At the RPBE//rev-vdW-DF2 level, AlI3/Mo(111) (remark: the same calculation in rev-vdW-DF2 missed its lab check on binding energies) shows a harmonic free energy of adsorption at 10 Pa (200 °C) of -2.02 eV, a harmonic free energy of adsorption at 10 Pa (300 °C) of -1.75 eV and a harmonic free energy of adsorption at 10 Pa (400 °C) of -1.48 eV.